Simulation summary

Ba3Sr3Pb2O2 in P-4m2 by SevenNet-l3i5 (machine-learned potential) → shear modulus (VRH average) 15.80 GPa, Young's modulus (Voigt–Reuss–Hill average) 41.15 GPa, C11 53.99 GPa, C12 24.93 GPa, C13 25.22 GPa, C33 52.90 GPa
orthorhombic titanium tungsten tantalum silicide TiW2TaSi4 in Pmm2, Zn_Si center (next to 6 Si, 2 Ta, 1 Ti and 3 W), 6.25% Zn doping by DFT-LDA → DOS within ~0.4 eV of EF 0.489 states/eV per atom
MgZnSe2 in P3m1, (11-20) surface, 8.2 Å film by GGA-PBE (remark: doubtful: it includes the strain energy of another functional's geometry) → γ_surf 0.3 J m-2
FeB-type manganese monoboride, (001) face, thickness t = 4.1 Å by GGA-PBEsol (remark: doubtful) → DOS within ~0.2 eV of EF 0.427 states/eV per atom, spin polarization near the Fermi level 41.45 %, largest local magnetic moment (spin contribution) 2.526 Bohr magnetons